First-principles data

- H-terminated Ge(111) (one H per surface Ge atom), etch step (*Ge)SiH2(OH) + HF(g) → *GeH + SiH2F(OH)(g) (HF breaking the last Si-Ge back bond), 1.25 nm² cell: r²SCAN+rVV10 newly formed Ge–H bond distance in the product state 1.54 angstrom